First-principles data

We ran HISS on Sr2BeP2 [No. 36] and found that its calculated largest spacing between adjacent energy levels near the Fermi level is 0.540 eV and its calculated occupied-unoccupied gap is 0.540 eV.

We ran HSE06 on Sb_Te (site 2 of 3) in Zn4STe3 [No. 160] (1 out of 12) (remark: doubtful) and found that its calculated largest spacing between adjacent energy levels near the Fermi level is 1.071 eV, its net magnetic moment of the simulation cell (spin only) is 0.000 μB and its highest spin magnetic moment among all atomic sites is 0.000 μB.

When Hf_Ca in calcium tungstate (CaWO4) [No. 15] (1 out of 4) is calculated with optB88-vdW (remark: doubtful: the moment doesn't fit the electron count, so bands are partly filled on this k-mesh), the calculated largest spacing between adjacent energy levels near the Fermi level is 3.121 eV and the calculated occupied-unoccupied gap is 0.000 eV.

When Sb_As (site 5 of 7) in In7GaPAs7 [No. 1] (1 out of 14) is calculated with r²SCANh+SOC, the calculated largest spacing between adjacent energy levels near the Fermi level is 0.636 eV and the calculated occupied-unoccupied gap is 0.636 eV.

We ran HSE06+D3(BJ) on V_Se× (site 2 of 6) in Hf2Se3Te [No. 8] (36 atoms per supercell) and found that its calculated largest spacing between adjacent energy levels near the Fermi level is 0.686 eV and its calculated occupied-unoccupied gap is 0.000 eV.

We ran CAM-B3LYP on H_i× in MnCl2Br2 [No. 2] (30 atoms per supercell) and found that its calculated largest spacing between adjacent energy levels near the Fermi level is 3.832 eV, its calculated occupied-unoccupied gap is 3.832 eV, its net magnetic moment of the simulation cell (spin only) is 19 μB and its highest spin magnetic moment among all atomic sites is 3.889 μB.

When Cs4In2SeCl9 [No. 8] (two widely spaced dopants) is calculated with SCAN0 (remark: doubtful), the calculated largest spacing between adjacent energy levels near the Fermi level is 2.639 eV.

Measurements on undoped Ga0.5In0.5P (alloy, F-43m) find a band gap of 1.9 eV (298 K, direct, random alloy (disordered Ga/In)). When P_In× (site 1 of 2) in InGaP2 [No. 115] (32 atoms per supercell) is calculated with HSE06 (remark: doubtful: the cell, or its vacuum, may be too small for this result), the calculated largest spacing between adjacent energy levels near the Fermi level is 0.958 eV and the calculated occupied-unoccupied gap is 0.958 eV.

When Cs_Sr× in cesium strontium fluoride (CsSrF3) [No. 127] (40 atoms per supercell) is calculated with HISS, the calculated largest spacing between adjacent energy levels near the Fermi level is 7.678 eV, the calculated occupied-unoccupied gap is 0.842 eV, the net magnetic moment of the simulation cell (spin only) is 1 μB and the highest spin magnetic moment among all atomic sites is 0.252 μB.

When P_As in Tl2CuAsO4 [No. 4] (1 out of 4) is calculated with CAM-B3LYP, the calculated largest spacing between adjacent energy levels near the Fermi level is 6.157 eV and the calculated occupied-unoccupied gap is 6.157 eV.

When In4GaAl3N8 [No. 6] is calculated with LDA, the calculated largest spacing between adjacent energy levels near the Fermi level is 0.981 eV and the calculated occupied-unoccupied gap is 0.981 eV.

We ran revTPSS on a neutral Li interstitial in B5PAs3Sb [R3m] (40-atom cell) and found that its calculated largest spacing between adjacent energy levels near the Fermi level is 0.539 eV and its calculated occupied-unoccupied gap is 0.000 eV.